DFT results

crystal  space group  theory  result
Fe2Hf4In5  P2/m  r²SCAN  energy of formation -0.25 eV/atom
GaInTe  P3m1  r2SCAN+rVV10  density 6.42 g/cm³; energy above competing phases 109 meV/atom; cohesive energy 2.90 eV/atom; states at Fermi level 0.30 per eV per atom